NbCrCo in Imma
functional: GGA-PBEsol
remark: without LO-TO splitting
highest-frequency Γ mode without LO–TO splitting: 336 cm⁻¹

TaPt in Cmcm, -3% biaxial strain in the (010) plane
functional: EAM (force field)
remark: without LO-TO splitting
highest-frequency Γ mode without LO–TO splitting: 152 cm⁻¹

YTiMoIr$_2$ in #119
functional: PET-OMat-S (machine-learned potential)
remark: without LO-TO splitting
highest-frequency Γ mode without LO–TO splitting: 280 cm⁻¹

Cs$_2$LiInF$_6$ in #164
functional: optB88-vdW
remark: without LO-TO splitting
highest-frequency Γ mode without LO–TO splitting: 531 cm⁻¹

ScBr$_2$I in #12
functional: r2SCAN+rVV10
remark: without LO-TO splitting
highest-frequency Γ mode without LO–TO splitting: 286 cm⁻¹

Zn3Al in C2/m
functional: HSE
remark: without LO-TO splitting
highest-frequency Γ mode without LO–TO splitting: 271 cm⁻¹

Mg$_2$ScPd$_3$ in #123, uniaxial strain ∥ [110]: +3%, transverse dimensions constant
functional: PET-OMAD-S (machine-learned potential)
remark: without LO-TO splitting
highest-frequency Γ mode without LO–TO splitting: 290 cm⁻¹

Ag2InAuSn2 in P-4m2
functional: HSE
remark: without LO-TO splitting
highest-frequency Γ mode without LO–TO splitting: 153 cm⁻¹

MgCd3O4 in P-43m
functional: GGA-PBEsol
remark: without LO-TO splitting
highest-frequency Γ mode without LO–TO splitting: 496 cm⁻¹

BaSe3 in P-421m, +3.6% uniaxial strain along [100]
functional: GGA-PBEsol
remark: without LO-TO splitting
highest-frequency Γ mode without LO–TO splitting: 242 cm⁻¹

LaAl in Pm-3m, on the lattice of YAl
functional: DFT-LDA
remark: without LO-TO splitting
highest-frequency Γ mode without LO–TO splitting: 258 cm⁻¹

LaAuGa6 in P4/mmm, at 15 GPa
functional: HSE
remark: without LO-TO splitting
highest-frequency Γ mode without LO–TO splitting: 311 cm⁻¹